Within r2SCAN on r2SCAN+rVV10 geometries, intact adsorbed HF on Si(100)-(2×1), with one OH and one H on each dimer, and every OH on the same side of the row (coverage 0.85 per nm²) (remark: the surface is metastable, as it has a lower form) is found to have an adsorbate-induced vacuum level shift relative to the adsorbate-free surface of 0.38 eV.
Within r2SCAN on r2SCAN+rVV10 geometries, intact adsorbed Cl2 on β-Si3N4(0001) with 6.0 NH2 and 6.0 NH per nm² (coverage 0.67 per nm²) is found to have an adsorbate-induced vacuum level shift relative to the adsorbate-free surface of 0.76 eV.
Within r2SCAN on r2SCAN+rVV10 geometries, the adsorbed product of the step H2 → H* + H* (H2 dissociates at a bond to H) on beta-Ga2O3 (010) (clean surface) (surface coverage 0.73 nm⁻²) (remark: the surface is metastable, as it has a lower form; the product may have lower forms) is found to have an adsorbate-induced vacuum level shift relative to the adsorbate-free surface of -0.20 eV.
Within r2SCAN on r2SCAN+rVV10 geometries, reacted iPrOH (split into C3H7O (on Ga) and H (on N)) on clean (10-10)-oriented GaN surface (surface coverage 1.01 nm⁻²) (remark: other products may be lower) is found to have an adsorbate-induced vacuum level shift relative to the adsorbate-free surface of -0.10 eV.
Reacted EtSH (split into C3H8S (with CH3 from the slab, with no bond to the surface) and H (on O)) on α-cristobalite SiO2(101) with 4.9 OCH3 per nm² (coverage 0.61 per nm²) was studied in r2SCAN on r2SCAN+rVV10 geometries (remark: other products may be lower), where its adsorbate-induced vacuum level shift relative to the adsorbate-free surface equals 0.06 eV.
Intact adsorbed butanal on amorphous Si2N2O surface bearing 1.7 NH2, 3.4 OH and 3.4 NH nm⁻² (surface coverage 0.85 nm⁻²) was studied in r2SCAN on r2SCAN+rVV10 geometries (remark: one small patch, and a learned potential made the glass; the surface is metastable, as it has a lower form), where its adsorbate-induced vacuum level shift relative to the adsorbate-free surface equals -0.31 eV.
Within r2SCAN on r2SCAN+rVV10 geometries, intact adsorbed aniline on fluorinated monoclinic HfO2(001), with 7.6 bridging F per nm² (coverage 0.95 per nm²) (remark: one of several forms of this termination; the surface is metastable, as it has a lower form) is found to have an adsorbate-induced vacuum level shift relative to the adsorbate-free surface of -0.77 eV.
Intact adsorbed pyridine on wurtzite ZnO(10-10) face after fluorination to 11.9 F atoms per nm² (surface coverage 0.75 nm⁻²) was studied in r2SCAN on r2SCAN+rVV10 geometries (remark: the surface is metastable, as it has a lower form; a bond of the surface opens), where its adsorbate-induced vacuum level shift relative to the adsorbate-free surface equals -1.42 eV.
The adsorbed product of the step O-H* + O-AlEt2* → (O)2AlEt* + C2H6 (earlier: AlEt3 monomer binds at O-H and loses Et as C2H6) on hydroxylated (0001) slab of hexagonal La2O3 (OH coverage: 10.0 nm⁻²) (surface coverage 0.83 nm⁻²) was studied in r2SCAN on r2SCAN+rVV10 geometries (remark: one of several forms of this termination; the surface is metastable, as it has a lower form; the product may have lower forms), where its adsorbate-induced vacuum level shift relative to the adsorbate-free surface equals 0.64 eV.
The adsorbed product of the step O-H* + RuCp2 → O-Ru(C5H5)* + CpH on hydroxylated α-Al2O3(0001), with 15.3 bridging OH per nm² (coverage 0.73 per nm²) was studied in r2SCAN on r2SCAN+rVV10 geometries (remark: the product may have lower forms), where its adsorbate-induced vacuum level shift relative to the adsorbate-free surface equals 0.33 eV.
Within r2SCAN on r2SCAN+rVV10 geometries, intact adsorbed RuO4 on clean anatase-TiO2(101) slab (surface coverage 0.86 nm⁻²) is found to have an adsorbate-induced vacuum level shift relative to the adsorbate-free surface of -0.38 eV.
Intact adsorbed Cl2 on hydroxylated monoclinic ZrO2(-111), with 4.5 bridging OH per nm² (coverage 0.75 per nm²) was studied in r2SCAN on r2SCAN+rVV10 geometries (remark: at best metastable, as a reacted form is lower; a bond of the surface opens), where its adsorbate-induced vacuum level shift relative to the adsorbate-free surface equals 0.27 eV.
The adsorbed product of the step O-H* + O-Hf(NMe2)3* → (O)2Hf(NMe2)2* + HNMe2 (earlier: Hf(NMe2)4 binds at O-H and loses NMe2 as HNMe2) on amorphous InGaZnO4 with 6.9 OH groups/nm² (surface coverage 0.86 nm⁻²) was studied in r2SCAN on r2SCAN+rVV10 geometries (remark: one small patch, and a learned potential made the glass; the surface is metastable, as it has a lower form; the product may have lower forms), where its adsorbate-induced vacuum level shift relative to the adsorbate-free surface equals -0.14 eV.
The adsorbed product of the step O-H* + SiH3(NiPr2) → O-SiH3* + HNiPr2 on 4H-SiC(0001) surface functionalized with one OH at each top-layer Si site (surface coverage 1.02 nm⁻²) was studied in r2SCAN on r2SCAN+rVV10 geometries (remark: an idealized termination; the product may have lower forms), where its adsorbate-induced vacuum level shift relative to the adsorbate-free surface equals -0.04 eV.
Within r2SCAN on r2SCAN+rVV10 geometries, intact adsorbed hexafluorobutadiene on clean (100)-oriented MgO surface (surface coverage 0.71 nm⁻²) (remark: at best metastable, as a reacted form is lower) is found to have an adsorbate-induced vacuum level shift relative to the adsorbate-free surface of 0.93 eV.
The adsorbed product of the step Si-H* + InMe3 → Si-InMe2* + CH4 on Si0.5Ge0.5(100)(2×1) surface with one hydrogen atom bonded to each end of every dimer (surface coverage 0.82 nm⁻²) was studied in r2SCAN on r2SCAN+rVV10 geometries (remark: one random arrangement of the alloy; the product may have lower forms), where its adsorbate-induced vacuum level shift relative to the adsorbate-free surface equals -0.25 eV.
Within r2SCAN on r2SCAN+rVV10 geometries, the adsorbed product of the step O-H* + MgCp2 → O-Mg(C5H5)* + CpH on hydroxylated bixbyite In2O3(111), with 3.4 bridging OH per nm² (coverage 0.56 per nm²) (remark: the product may have lower forms) is found to have an adsorbate-induced vacuum level shift relative to the adsorbate-free surface of 0.54 eV.